Simulation summary

We ran rev-vdW-DF2 on a Sb_Al center (site 1 of 2) in D022 tantalum trialuminide (1 in 27) (remark: doubtful: it includes the strain energy of another functional's geometry) and found that its substitution energy E_sub is 2.3 eV.
When Pt4CoCuAl6 (space group I4/mmm) is calculated with PBEsol, the mean atomic volume is 14 Å3/atom.
When the (100) surface of In5P2As3 (space group C2) (4.7 Å film) is calculated with HSE06, the valence band maximum below the vacuum level is 5.0 eV.
We ran HSE06 on the (010) surface of monoclinic MgAl₂GeO₆ (space group C2/c, #15) (10.2 Å film) and found that its CBM depth below vacuum is 3.2 eV.